First-principles data

Hg2SnSiAs4 (I-4) was studied in PET-MAD-S 1.6 (machine-learned potential), where its energy of formation equals -0.05 eV/atom. orthorhombic Ga2Al2SbAs3 (Pmm2) (biaxially strained by +0.75% in the (001) plane) was studied in HSE06, where its calculated smallest direct gap equals 1.315 eV, its energy relative to the unstrained cell equals 0.949 meV/atom and its mean in-plane stress, positive in tension equals 0.824 GPa. Within r2SCAN, rhombohedral SnPb4Te5 (R-3m) is found to have a volume of 34.4 Å³/atom. Within r2SCAN+D3(BJ), orthorhombic BiSbS3 (Pmn2_1) is found to have a density of 5.696 g/cm³, a mean distance to the nearest neighbour of 2.568 Å, a lattice constant a of 3.910 Å, a lattice constant b of 11.47 Å, a lattice constant c of 11.10 Å and a mean distance from the S site to its first shell of neighbours of 2.658 Å. Within PBEsol, tetragonal Mo2Ge (P4/nmm) is found to have a calculated band gap of 0.00 eV. K4Au4SeS3 (Pm) was studied in PBEsol (remark: doubtful), where its hole mass (harmonic mean over directions) equals 1.003 m_e. LaSe2 (Immm) was studied in HSE06, where its calculated smallest direct gap equals 2.039 eV. Ba2AlTaO6 (Fm-3m) (at 10 GPa) was studied in G0W0+BSE, where its binding energy of the lowest direct exciton equals 0.717 eV and its refractive index at 589 nm with excitons equals 2.192.